Simulation summary

Q: What does PBEsol give for Rh4Sb4SeS3 in R3, rhombohedral?
A: The volume is 18.4 Å³ per atom.

Q: What does r2SCAN give for Mg4CdHgZn2Se8 in Pm?
A: The volume is 26.1 Å³ per atom.

Task: estimate the r2SCAN+D3(BJ)-ATM result for ZrSnSSe3 in Cm, monoclinic (ε_biax = -0.8% in the (100) plane).
Answer: volume 25.5 Å³ per atom

Q: What does PBEsol give for Au2In2Sb in P-3m1, trigonal?
A: The volume is 23.5 Å³ per atom.